Calculated properties

According to harmonic transition-state theory on r²SCAN+rVV10//rev-vdW-DF2, the step Ru(CO)5* + O* → Ru(CO)4* + CO2* on Ru(0001) with a preadsorbed O coverage of 10.1 nm⁻² (periodic surface cell of 1.59 square nanometres) (remark: the same calculation in rev-vdW-DF2 missed its lab check on clean surfaces' barriers; an adsorbed state may be short-lived; the path may rise further; only an estimate, as no saddle converged; may be too fast, as any rise to the separated fragments isn't counted) has a log10 of the forward rate constant in site⁻¹ s⁻¹ at 200 °C and unit coverages of -7.8, a log10 of the forward rate constant in site⁻¹ s⁻¹ at 300 °C and unit coverages of -4.1 and a log10 of the forward rate constant in site⁻¹ s⁻¹ at 400 °C and unit coverages of -1.5.

According to r²SCAN, the W–Si complex (WHf–SiHf) in m-HfO2 (N↑ − N↓ equivalent to 1 μB at q = +3 and 0 μB at q = +2) (remark: the same atoms are lower as another defect; one charge would lose its carrier to a band; such energies were too low in their lab check) has a vertical emission energy for recombination of a conduction band electron with the defect in charge state +3 of 3.77 eV.

At the PBEsol on HSE06 geometries level, the Si–N complex (SiGe–NGe) in diamond-cubic Ge (at the measured lattice, charge 0, spin 1/2, about Cs symmetry, nucleus: Si with 1 N at 1.80 Å and 3 Ge at 2.42 to 2.50 Å, part of the defect, 3.8 Å from the atom with the most spin) shows a local spin population from Voronoi analysis of 0.017 electrons.

At the HSE06-D3(BJ)//r²SCAN+rVV10 with a ωB97M-V cluster correction level, the reaction O-SiH2(NHtBu)* + HCOOH → O-SiH2(O2CH)* + tBuNH2 (co-reactant's ligand exchange; following O-H* + SiH2(NHtBu)2 → O-SiH2(NHtBu)* + tBuNH2; the grafted Si is bonded to one O of the surface) on α-cristobalite SiO2(101) with 4.9 single silanols per nm² (1.63 nm² cell) (remark: not checked against measurements) shows a reactant Ead (negative for exothermic adsorption) of -0.73 eV and a reaction energy from separated reactants to separated products of 0.00 eV.

At the r²SCAN+rVV10 level, AlN(0001), with OH on three in four of the top Al atoms and H2O on the rest, after adsorbing 2.0 HF per nm² (1.00 nm² cell) (remark: a rebuilt layer, which a real surface needn't reach; the polar slab has an unscreened field; the starting surface has a lower form) shows a N_broken (back bonds, per cell) of 3.

At the r²SCAN+rVV10//rev-vdW-DF2 level, the reaction SiH* → H* + Si* on Si-terminated Mo3Si(110) precovered with 4.4 Cl per nm² (1.35 nm² cell) (remark: the same calculation in rev-vdW-DF2 missed its lab check on clean surfaces' barriers) shows a transition-state energy relative to the adsorbed reactant of 0.53 eV and an Ea of the reverse step, with the products adsorbed apart as the reference of 0.22 eV.

At the HSE06 level, N on Si's site near the interface of pseudomorphic Si0.75Ge0.25 on Si(001) (depth 2.4 Å in Si0.75Ge0.25 from interface 1, 4 Si nearest neighbours) (remark: one site in one model) shows a total spin moment in charge state -1 of 0.00 μB, a distance from the N atom to its nearest bonded neighbor, Si, in the -1 charge state of 1.811 angstrom and an IAO charge on the nitrogen atom (q = -1) of -0.99 e.

According to r²SCAN+rVV10, a shorted capacitor of tetragonal (P4mm) PbZr0.5Ti0.5O3 (001) between Cu(001) electrodes (16 cation planes thick, ending in (Zr,Ti)O2 below and PbO above, ordered alloy, fcc Cu strained to fit the film, single domain, polarized away from the top interface, planes counted from the interface that the polarization points away from) (remark: not checked against measurements; an interface reacted) has a local density of states at the Fermi energy in cation plane 7 of 5.5e-06 per eV per cation, a local density of states at the Fermi energy in cation plane 8 of 2.2e-06 per eV per cation, a local density of states at the Fermi energy in cation plane 9 of 7.3e-07 per eV per cation, a local density of states at the Fermi energy in cation plane 10 of 1.6e-05 per eV per cation, a local density of states at the Fermi energy in cation plane 11 of 8.2e-06 per eV per cation and a local density of states at the Fermi energy in cation plane 12 of 0.00030 per eV per cation.

At the r²SCAN ΔSCF on r²SCAN+rVV10 geometries level, a Cl atom (bonded to Al of the surface; one of 2 alike) of reacted Cl2 (split into 2 × Cl (on Al)) on clean (111) surface of aluminum (surface concentration Γ = 0.91 nm⁻²) (remark: not checked against measurements; other products may be lower) shows a Cl 2p3/2 XPS BE shift (ref. Cl bonded to Cl in Cl2 gas, adsorbate-free surface WF added) of -5.81 eV, a chlorine 2p3/2 binding energy shift excluding final-state relaxation (measured from Cl bonded to one neighbouring Cl in Cl2 vapour, aligned to the vacuum level by adding the adsorbate-free work function) of -2.78 eV and a screening contribution to the Cl 2p3/2 binding energy shift vs. Cl bonded to Cl in gaseous Cl2 (adsorbate-free surface work function added) of -3.03 eV.

According to r²SCAN+rVV10//rev-vdW-DF2, the reaction Zr(CH3)* + H* → Zr* + CH4* on Al-terminated D023-ZrAl3(110) (remark: the same calculation in rev-vdW-DF2 missed its lab check; the saddle is only one stage's, and another may be higher; a lower minimum lies just before the saddle; DFT didn't follow the whole path) has an activation energy relative to the separately adsorbed reactants of 0.51 eV.

At the r²SCAN level, an O atom (neighbours Ga at 1.85 Å (which has 4 O), Ga at 1.90 Å (4 O), Ga at 1.91 Å (5 O); 2.31 Å from the defect) at an O vacancy with one H 2.1 Å away (charge -1; as H on metal; the missing O was bonded to 3 Ga; the metals nearest to the vacant site are Ga at 1.5 Å, Ga at 1.7 Å, Ga at 2.5 Å, Ga at 3.5 Å and Zn at 3.5 Å) in amorphous Ga-Zn oxide (Ga:Zn = 5:1) (remark: not checked against measurements; a learned potential made the glass; metals trap two of the electrons; without the cell's charged background, about 0.2 eV higher per unit of positive charge; with the core hole its sign may differ) shows an O 1s BE shift (initial state only) vs. mean O BE of the defect-free film of -0.53 eV and a defect-induced initial-state shift in the O 1s binding energy of the same atom of -0.80 eV.

At the LDA level, tetragonal P42/nmc Hf0.5Zr0.5O2 with Lu substituting 6.25% of the cation sites and charge-compensating vacancies on 1.56% of the O sites (epitaxial constraint: polar phase (001), biaxial strain 0%, orientation of lowest energy for this phase, 1 SQS, Hf15Zr15Lu2O63) (remark: the same calculation in r2SCAN+rVV10 missed its lab check; the tetragonal cell is distorted, and is tetragonal only on average) shows an energy difference from the polar Pca2_1 film, E − E_film(Pca2_1) of 23.5 meV per formula unit.

According to r²SCAN+rVV10, the reaction La-O + H2 → La-H + H-O of one molecule with one La-O bond in LaAlO3 (amorphous) (at one 2.4 Å bond picked for a low transition state, with the attacked La bonded to 7 O, and the leaving O to 1 Al and 2 La at angles of 102° and 125° to the bond, with the molecule beside it, before it reacts) (remark: a learned potential made the glass) has a net atomic charge on the attacked La (Bader) of 2.19 e, a Bader charge on the leaving O atom of -1.49 e, a net Bader charge on the reacting molecule's attacking H of -0.12 e and a Bader charge of the transferred hydrogen of 0.08 e.

According to DD-PBE0 on HSE06 geometries, the Nb–La complex (NbZr–LaZr) in monoclinic ZrO2 (charge +1, spin 1/2, about C1 symmetry, nucleus: La with 7 O at 2.31 to 2.43 Å, part of the defect, 4.39 Å from the atom with the most spin) (remark: a lower, rearranged state exists; the isotropic part lacks core polarization) has an A_iso(¹³⁹La) of 115 MHz and a lanthanum-139 axial hyperfine parameter b (with A∥ = a + 2b) of 37.6 MHz.

According to CCSD(T)//ωB97X-D3(BJ), the gas-phase dissociative ionization e⁻ + TiCl3(OEt) → TiCl3⁺ + OEt + 2 e⁻ (remark: not checked against measurements; some of this molecule's thresholds have a large triples correction; a structure keeps a stray imaginary mode) has a thermochemical onset at 0 K of 13.21 eV.

At the CCSD(T)//ωB97X-D3(BJ) level, the gas-phase ion-pair formation e⁻ + PMe2(NHtBu) → PMe2⁻ + NHtBu⁺ (rearranged) + e⁻ (remark: not checked against measurements) shows a thermochemical onset at 0 K of 7.67 eV.

According to HSE06, K on Ga's site in β-Ga2O3 (C2/m) (charge +2, spin 2, on the Ga site with 4 O at a mean 1.84 Å, about C1 symmetry, nucleus: O with 2 Ga at 1.97 to 1.99 Å and 1 K at 2.23 Å, with the most spin) (remark: a lower, rearranged state exists; the ground state is unsure) has a principal component of A(¹⁷O) with the smallest absolute value of 20.1 MHz, a ¹⁷O principal hyperfine coupling constant (middle by magnitude) of 20.5 MHz, a ¹⁷O A-tensor eigenvalue of largest magnitude of -77.9 MHz and a core spin-polarisation contribution to A_iso(¹⁷O) of 28.1 MHz.

According to harmonic transition-state theory on r²SCAN+rVV10//rev-vdW-DF2, the reaction CH3OH* → CH3O* + H* on Rh(211) precovered with 2.8 CH2CHCH2 per nm² (1.07 nm² cell) (remark: the same calculation in rev-vdW-DF2 missed its lab check on clean surfaces' barriers; any barrier to entering the layer is left out; the slab's lower magnetic state isn't used) has a log10 of the reactive sticking coefficient at 300 °C, neglecting site blocking by the layer of -2.2.

At the r²SCAN+rVV10 level, the ligand transfer F* + Sn(CH3)4 → CH3* + SnF(CH3)3, which hands CH3 to a top Zn atom (originally bonded to 4 F and 1 O) on fluorinated wurtzite ZnO(10-10), with 11.9 F per nm² (1.34 nm² cell) (remark: this method missed its lab check on barriers; a more strongly bound state lies off this path; the surface is metastable, as it has a lower form) shows an effective barrier including desorption, defined as the largest rise from any state to a later state of 1.01 eV.

At the rev-vdW-DF2 on r²SCAN+rVV10 geometries level, the reaction Si-F + H2S → Si-SH + HF of one molecule with one Si-F bond in fluorinated silicate glass (SiOF) containing 7 at.% F (Si36F8O68 cell) (one 1.58 Å bond chosen for a low-energy saddle point, first coordination shell 1 F + 3 O around the attacked Si and 1 Si around the leaving F) (remark: the same calculation in r2SCAN+rVV10 missed its lab check on reaction energies; the glass is a bond-switching model) shows an E_products − E_reactants (free molecule and empty glass as reactants, byproduct removed to the gas phase) of 0.70 eV.

According to r²SCAN+rVV10, a shorted capacitor of polar (Pca21) Hf0.5Zr0.5O2 (001) between RuAl(110) electrodes (8 cation planes thick, ordered alloy, CsCl-type RuAl strained to fit the film, abrupt single-domain model, polarization counted from cubic fluorite, with 1 O added for each outermost cation at its top interface, polarized toward the top interface, at the interface that the polarization points away from) (remark: not checked against measurements) has an interfacial Zr–Ru contact density (Zr in the film, Ru in the electrode) of 6.3 per nm², a closest Zr(film)···Ru(electrode) contact of 2.70 angstrom, an avg. contact length, film Zr to electrode Ru of 3.25 angstrom, an interfacial Hf–Ru contact density (Hf in the film, Ru in the electrode) of 6.3 per nm², a closest Hf(film)···Ru(electrode) contact of 2.75 angstrom and an avg. contact length, film Hf to electrode Ru of 3.31 angstrom.

At the TASK level, Pt3Ge2 (Cmcm) (remark: not checked against measurements; the lattice has imaginary phonons at 295 K in one or more functionals) shows a Sharvin conductance per unit area through the (111) plane of 0.675 ×10¹⁵ S/m² and a ⟨G/A⟩ in the ballistic limit, averaged over all plane normals of 0.576 ×10¹⁵ S/m².

According to transition-state theory on rev-vdW-DF2//r²SCAN+rVV10, the reaction H2O(g) → OH* + H* (dissociative adsorption) at facing atoms of two dimer rows (bare Si and bare Si) on (2×1) reconstruction of clean Si(001) (computational cell spanning 2.36 nm^2) (remark: r2SCAN+rVV10 missed its lab check on barriers; a state with two lone dangling bonds may have a lower, spin-polarized form) has a log10(k/s⁻¹) from the adsorbed state at 800 °C of 10.4 and a log10(k/s⁻¹) from the adsorbed state at 1000 °C of 10.8.

According to rev-vdW-DF2, the band of the symmetric C-H stretch of CH2 bonded to C and Ir (one mode per cell) at the reacting site after the step Pt(MeCp)Me3 → C9H15Pt* + H* (Pt(MeCp)Me3 dissociates at a C-H bond of the ring's methyl) on (2×2)-O/Ir(111), 0.25 ML in fcc hollow sites (slab model with a cell area of 1.0 nm²) (remark: such values missed their lab check in r2SCAN+rVV10; the product may have lower forms) has a harmonic wavenumber of 2959 cm^-1.

According to HSE06, an interstitial H atom near the interface of a HfO2 layer on Ge(001) (0.4 Å into the Ge from interface 2, the lower (001) face of Ge against HfO2, bonded to 1 O at charge +1, bonded to 1 O at charge -1) (remark: one site in one model; one charge is only metastable; its rebonding leaves an atom further out short of a bond; its depth differs with its charge; this method missed its lab check; includes rebonding) has a mass-weighted atomic displacement on charge capture or emission, ΔQ (+1/0) of 9.2 amu^½ Å.

According to r²SCAN ΔSCF, O on N's site next to Si on B's site in BN (F-43m) (charge 0, atom: B with 3 N at 1.53 to 1.75 Å and 1 Si at 2.05 Å, 2.1 Å from the defect) (remark: such values missed their lab check, which had only other elements) has a B 1s binding energy shift with respect to the pristine bulk of -2.06 eV, an initial-state term of ΔEB(B 1s) (defective minus perfect crystal) of -1.47 eV and a final-state contribution to the B 1s core-level shift relative to the perfect crystal of -0.59 eV.

According to r²SCAN+rVV10, the reaction (O)2Al(OiPr)* + H2O → (O)2Al(OH)* + iPrOH (co-reactant's ligand exchange; following O-H* + AlMe2(OiPr) → O-AlMe(OiPr)* + CH4 and then O-H* + O-AlMe(OiPr)* → (O)2Al(OiPr)* + CH4; the grafted Al is bonded to two O and one OH of the surface) on hydroxylated α-Al2O3(0001), with 15.3 bridging OH per nm² (1.37 nm² cell) has a d(Al-O) of the new bond, product of 1.73 angstrom.

At the rev-vdW-DF2 level, the dissociation of adsorbed Ti(CH3)Cl3 into adsorbed Ti(CH3)Cl2 and Cl on the Si/Ti-terminated Ti5Si3(0001) surface (remark: the program warned about an electronic state; it probably has a faster way to split) shows a Ti-Cl bond length in the transition state (breaking bond) of 2.68 angstrom, a magnitude of the imaginary vibrational wavenumber at the saddle point, slab kept rigid of 54 cm^-1, a net Bader charge of the adsorbate at the transition state of -0.72 e and a ΔZPE‡ (forward) of -0.03 eV.

At the LAK on r²SCAN geometries level, a Ga atom (bonded to 4 O; 4.00 Å from the defect) at interstitial H (charge -1; as a hydroxyl; nearest metals Ga at 2.3 Å, Ga at 2.4 Å, In at 2.5 Å, Ga at 2.6 Å and In at 2.9 Å) in a-InGaZnO (In:Ga:Zn = 1:2:1) (remark: such values missed their lab check; a learned potential made the glass; metals trap two of the electrons, and in HSE06 such forms are almost never as stable as charge +1; includes a lasting rearrangement of the glass) shows a C_Q (e²qQ/h) of ⁷¹Ga of 12.9 MHz.

According to LAK ΔSCF on r²SCAN geometries, an In atom (neighbours O at 2.13, 2.14, 2.14, 2.23 and 2.27 Å; nearest metal Ga at 3.02 Å; 2.33 Å from the defect) at an O vacancy (charge +2; the missing O was bonded to 2 In and 1 Ga; nearest metals In at 2.3 Å, Ga at 2.6 Å, In at 2.8 Å, Zn at 3.0 Å and In at 3.8 Å) in amorphous In-Ga-Zn oxide (In:Ga:Zn = 4:1:1) (remark: not checked against measurements; a learned potential made the glass; without the cell's charged background, about 0.2 eV higher per unit of positive charge) has an In 3d chemical shift in binding energy, referenced to the average of all In sites in the defect-free film of 0.90 eV.

At the PBE0-D3(BJ) on r²SCAN+rVV10 geometries level, one HF molecule in BSG (Si30B8O72, B:Si = 4:15) (energetically preferred site in one glass model, centered 2.53 Å from the nearest atom of the unperturbed network, closest approach H–O at 1.62 Å) (remark: not checked against measurements; the glass is a bond-switching model) shows an incorporation energy relative to the isolated gas species (negative if bound) of -0.48 eV.

At the G0W0@ωB97X-D3(BJ)//ωB97X-D3(BJ) level, gaseous SiCl2(NiPr2) (name: dichloro(diisopropylamido)silicon) (remark: not checked against measurements) shows an EB of occupied level 1 (numbered from the HOMO, degenerate levels grouped) of 7.9 eV, an EB of occupied level 2 (numbered from the HOMO, degenerate levels grouped) of 9.1 eV, an EB of occupied level 3 (numbered from the HOMO, degenerate levels grouped) of 9.7 eV, an EB of occupied level 4 (numbered from the HOMO, degenerate levels grouped) of 11.3 eV, an EB of occupied level 5 (numbered from the HOMO, degenerate levels grouped) of 11.6 eV and an EB of occupied level 6 (numbered from the HOMO, degenerate levels grouped) of 11.8 eV.